DFT results

| formula | symmetry | case | theory | distance from the Pt atom to its nearest neighbour, N (charge +1) [Å] | distance from the Pt atom to its nearest neighbour, N (charge 0) [Å] | distance from the Pt atom to its nearest neighbour, Si (charge -2) [Å] |
|---|---|---|---|---|---|---|
| β-Si3N4 | #176 | interstitial Pt | r2SCAN | 2.37 | 2.36 | 2.47 |